DFT results

| Compound | Space group | System | Theory | Result |
|---|---|---|---|---|
| tetragonal magnesium copper iodide MgCu₂I₄ | I-42m | - | MS0 | ΔH_f -0.6 eV/atom |
| Mo2N | I41/amd | +1.6% uniaxial strain along [110] | r²SCAN | reflectivity R(λ = 589 nm) 57.25 %; refractive index at 589 nm 4.371; k at 589 nm 3.471; refractive index at 193 nm 1.560; k at 193 nm 2.492 |